First-principles data

With WC, we obtain for tetragonal AgCu₅ in P4/mmm (+0.75% uniaxial strain along [110]) a DOS near E_F (about ±0.2 eV) of 0.295 states/eV per atom, an elastic strain energy of 0.184 meV per atom and an axial stress under uniaxial loading (tensile positive) of 0.314 GPa.